Simulation summary

| crystal | symmetry | system | method | remark | result |
|---|---|---|---|---|---|
| Sc5Te3 | P-31m | In substituting for Sc (5-fold site), 1 in 30 | PET-OMat-S (machine-learned potential) | - | substitution energy 1.0 eV |
| CrMoNb6 | No. 139 | - | PBEsol | - | density of states within about 0.2 eV of the Fermi level 1.067 states/eV per atom; shear modulus (Hill average) 46.31 GPa; Young's modulus (Hill average) 129.0 GPa; elastic constant C11 260.7 GPa; elastic constant C12 203.5 GPa; elastic constant C13 142.6 GPa |
| Zn2Sr3Ba(110) surface | No. 99 | film thickness 11.1 Å | vdW-DF | doubtful | density of states within about 0.2 eV of the Fermi level 0.898 states/eV per atom |
| RhRu5 | No. 155 | - | HISS | - | density of states within about 0.2 eV of the Fermi level 0.716 states/eV per atom |
| Zn3Mg4 | No. 148 | Cu dopant on a Mg site (next to 8 Mg and 6 Zn), 1 in every 16 substituted | r2SCAN | - | density of states within about 0.4 eV of the Fermi level 0.276 states/eV per atom |
| AlZr3C2 MAX phase | - | Sc dopant on a Zr site (3-fold site), doped with 16.7% scandium | LDA | - | density of states within about 0.4 eV of the Fermi level 0.408 states/eV per atom |
| Ni4SrO8 | No. 166 | N dopant on a Ni site (site 1 of 2), doped with 6.25% nitrogen | PBEsol | - | lattice constant a 5.652 Å; lattice constant c 17.54 Å; mean distance from the doped site to its 6 nearest neighbours 1.984 Å; change in volume per atom 0.235 % |
| Al2CuAgTe4 | No. 82 | Bi dopant on a Te site, 1 in every 16 substituted | r2SCAN | - | lattice constant a 6.174 Å; lattice constant c 12.24 Å; mean distance from the doped site to its 4 nearest neighbours 2.720 Å; change in volume per atom 0.497 % |